Within the RPA on formation and cohesion (on r2SCAN's orbitals), CaPt2Si (space group Cmcm) is found to have an ACFDT-RPA formation energy of -0.85 eV/atom and a cohesive energy E_coh from ACFDT-RPA of 5.15 eV/atom.

Within the RPA on formation and cohesion (on r2SCAN's orbitals), pyrochlore Y2Ti2O7 (remark: from hcp Ti) is found to have an ACFDT-RPA formation energy of -3.60 eV/atom. As measured, it has a formation enthalpy of -3874 kJ/mol (298 K).